Task: estimate the r2SCAN meta-GGA result for B$_\text{C}$ in diamond (C) (uncharged, spin magnetic moment 1 μ$_B$) (remark: rough, as its electronic state depends on the k-points).
Answer: B off-site displacement Δr 0.02 Å

Task: estimate the r2SCAN meta-GGA result for B$_\text{Ga}$ in zinc-blende GaSb (zero net charge).
Answer: B off-site displacement Δr 0.01 Å

Task: estimate the r2SCAN meta-GGA result for B$_\text{N}$ in wurtzite AlN (charge state -2).
Answer: B off-site displacement Δr 0.18 Å

Task: estimate the r2SCAN meta-GGA result for B$_\text{Mg}$ in rock-salt MgO (q = +1, B displaced from the lattice site after relaxation).
Answer: B off-site displacement Δr 0.90 Å